Calculated properties

Within transition-state theory on RPBE//r²SCAN+rVV10, the ligand transfer F* + TiCl4 → Cl* + TiFCl3, which hands Cl to a top Hf atom (originally bonded to 6 F; already with 1 Cl in place of as many F) on (100) HfF4 surface (1.52 nm² surface cell) (remark: r2SCAN+rVV10 missed its lab check on barriers; a lower path may exist; the barrier may be largely the molecule's release from another site) is found to have a base-10 logarithm of the forward rate per unoccupied site in s⁻¹, from the gas at 1 Torr, 150 °C of -23.6, a base-10 logarithm of the forward rate per unoccupied site in s⁻¹, from the gas at 1 Torr, 250 °C of -19.0 and a base-10 logarithm of the forward rate per unoccupied site in s⁻¹, from the gas at 1 Torr, 350 °C of -15.8.

Within HSE06 on r²SCAN+rVV10 geometries, wurtzite AlN with Sr on 8.33% of the cation sites and Ge on 8.33% of the cation sites (stress-free, one quasi-random Al40Sr4Ge4N48 cell, lowest unconstrained path found for polarization reversal in 48 formula units) is found to have a calculated VBM–CBM gap (at the transition state) of 3.3 eV.

Within r²SCAN+rVV10, free-standing InSe monolayer with Al at the Se site (remark: the same atoms are lower as another defect; such values missed their lab check) is found to have a (1+/0) CTL above the VBM of 0.61 eV, a donor ionization energy (1+/0) of 1.46 eV and a Fermi-level position of the +1/0 charge-state transition, with the vacuum level as zero of -5.66 eV.

Within LAK on r²SCAN geometries, an O atom (bonded to 1 In, 1 Ga and 1 Zn; 2.74 Å from the defect) at an O vacancy holding one H (charge -1; as H on metal; the missing O was bonded to 4 Zn; nearest metals Zn at 1.8 Å, Zn at 1.9 Å, Zn at 2.1 Å, Zn at 2.1 Å and Ga at 3.5 Å) in amorphous indium gallium zinc oxide with an atomic ratio of In:Ga:Zn = 5:1:6 (remark: such values missed their lab check; a learned potential made the glass; it may ionize in a larger cell; metals trap two of the electrons, and in HSE06 such forms are almost never as stable as charge +1) is found to have a nuclear quadrupole coupling constant C_Q of ¹⁷O of 3.83 MHz.

Al on La's site next to Al on La's site in hexagonal La2O3 in P-3m1 (charge +1, spin 1/2, about C1 symmetry, nucleus: O with 5 La at 2.74 to 2.81 Å and 6 O at 2.96 to 3.14 Å, with the most spin) was studied in r²SCAN on HSE06 geometries (remark: in a test radical the isotropic part was over 25% off the all-electron value), where its ¹⁷O isotropic hyperfine coupling constant equals -88.5 MHz and its electron–nuclear dipolar coupling constant T for ¹⁷O (A∥ = A_iso + 2T) equals -117 MHz.

a free-standing (001) slab of polar orthorhombic (Pca21) ZrO2 with 6 cation layers (polar axis [001], (1×2) surface cell of 53 Å² with 3 × (F⁻ adsorbed on the P+ surface, F substituted for O on the P− surface)) was studied in HSE06 on r²SCAN+rVV10 geometries (remark: not checked against measurements; includes the effect of the field from its faces' net charge; it may have no barrier to the lower form; rough, as the bare film leaves this phase; only metastable), where its reaction energy per pair of surface charges added to the bare film, consuming HF and releasing H2O (negative = favorable) equals -1.995 eV.

An In atom (bonded to 6 O; to 5 O without the defect; 3.61 Å from the defect) at an O vacancy (charge +2; the missing O was bonded to 1 In, 1 Ga and 1 Zn; nearest metals Zn at 1.8 Å, Ga at 2.0 Å, In at 2.6 Å, In at 3.3 Å and In at 3.4 Å) in amorphous indium gallium zinc oxide with an atomic ratio of In:Ga:Zn = 3:1:2 was studied in LAK on r²SCAN geometries (remark: such values missed their lab check, which had only other elements; a learned potential made the glass; the structure isn't a minimum in HSE06), where its ¹¹⁵In quadrupolar coupling constant C_Q equals -249 MHz.

Within r²SCAN with HSE06 band edges + a polaron self-interaction correction, silver on the aluminum site in GaAl3P4 in P-43m (ordered compound, μ_i set to the pure elements) (remark: not checked against measurements) is found to have a formation energy (E_F = E_g/2) of 3.35 eV and a stable charge state q at midgap E_F of -1 e.

Within G0W0 from r²SCAN + r²SCAN relaxation energies, rhenium on the boron site in Al7BN8 in Cm (atomically ordered alloy) (remark: spin-orbit coupling matters here, and is left out; less sure for a partly filled d or f shell; a charge may not be stable; an unsure finite-size correction; the host's gap may be too narrow; not converged with the cell's size; not checked against measurements) is found to have a (4+/3+) CTL above the VBM of 0.28 eV.

Within LDA, a (110)-stacked superlattice of perovskite-structured BaTiO3 and BaZrO3 (2 and 2 cation planes in turn, stress-free, space group Pma2, pseudocubic axes a ≤ b) (remark: the same calculation in PBEsol on the r2SCAN+rVV10 structure missed its lab check) is found to have an electronic contribution to the permittivity along a of 5.53, a high-frequency dielectric constant along b of 5.53 and a c-axis electronic dielectric constant of 5.17.

An In atom (with a share of the trapped electrons; neighbours O at 2.08, 2.12 and 2.17 Å; nearest metal Ga at 2.51 Å; 5.37 Å from the defect) at an O vacancy holding one H (charge -1; as H on metal; the missing O was bonded to 3 Ga; nearest metals Ga at 1.6 Å, Ga at 2.1 Å, Ga at 2.9 Å, In at 3.1 Å and In at 3.4 Å) in amorphous In-Ga oxide (In:Ga = 1:2) was studied in LAK on r²SCAN geometries (remark: such values missed their lab check, which had only other elements; a learned potential made the glass; metals trap two of the electrons, and in HSE06 such forms are almost never as stable as charge +1; includes a lasting rearrangement of the glass), where its ¹¹⁵In quadrupolar coupling constant C_Q equals -425 MHz and its EFG tensor asymmetry equals 0.59.

A Ga atom (bonded to 5 O; 3.20 Å from the defect) at an O vacancy (charge +2; the missing O was bonded to 3 Ga; nearest metals Ga at 1.8 Å, Ga at 2.0 Å, Ga at 2.4 Å, Ga at 3.2 Å and Ga at 3.2 Å) in amorphous Ga-Zn mixed oxide with a molar Ga-to-Zn ratio of 5:1 was studied in HSE06 on r²SCAN geometries (remark: such values missed their lab check; a learned potential made the glass), where its ⁷¹Ga quadrupolar coupling constant C_Q equals -19.1 MHz.

One triplet O2 molecule in Na2Si2O5 glass (site of lowest insertion energy in one supercell, nearest atom of the unperturbed glass 2.32 Å from its center, tightest contact O–Na 2.45 Å, thermal motion neglected) was studied in r²SCAN+rVV10 (remark: a learned potential made the glass; the search can miss sites where the gas takes an electron or reacts), where its QTAIM charge of the molecule equals -0.08 e, its spin moment on the molecule normalized to the free-molecule value equals 0.97, its guest molecule bond length equals 1.226 Å, its maximum displacement magnitude among the glass matrix atoms equals 0.36 Å and its strain energy of the glass network equals 0.11 eV.

Within RPBE ΔSCF on r²SCAN+rVV10 geometries, a Zn atom (in C2H5Zn; bonded to C, and to 3 Pd of the surface) of the adsorbed product of the step ZnEt2 → ZnEt* + Et* on bare Pd(111) surface (at a coverage of 0.95/nm²) (remark: not checked against measurements; the product may have lower forms) is found to have a work-function-corrected Zn 2p3/2 core-level shift relative to Zn bonded to 2 C in gaseous ZnEt2 (adsorbate-free surface Φ added) of -2.45 eV.

A Zn atom (bonded to 4 O; to 5 O without the defect; 3.76 Å from the defect) at interstitial H (charge -1; as H on metal; nearest metals Ga at 1.5 Å, Zn at 2.1 Å, Ga at 2.7 Å, Zn at 2.9 Å and Ga at 3.1 Å) in amorphous Ga-Zn mixed oxide with a molar Ga-to-Zn ratio of 1:1 was studied in r2SCAN (remark: not checked against measurements; a learned potential made the glass; usually not the lowest form at this charge; includes a lasting rearrangement of the glass; without the cell's charged background, about 0.2 eV higher per unit of positive charge; with the core hole its sign may differ), where its Zn 1s binding energy shift without final-state effects, relative to the Zn average in the defect-free film equals 0.30 eV and its Zn 1s BE shift (initial state only, same atom, defective minus pristine) equals 0.16 eV.

a 5-layer stack of BN in Ab Ba Ac Ca Ac stacking (atomic planes listed from the bottom, A/B/C for anions and a/b/c for cations) was studied in optB86b-vdW (remark: not checked against measurements; this method probably binds layers somewhat too strongly), where its areal binding energy per interlayer interface equals 25.41 meV/Å^2.